{"compound": "alpha-HFeO₂", "system": "+1.5% uniaxial strain along [100], other dimensions held", "method": "PBE", "average nearest-neighbor distance [angstrom]": 1.437, "minimum first-shell distance around Fe [angstrom]": 1.888, "d_max from Fe to its first coordination shell [angstrom]": 2.192}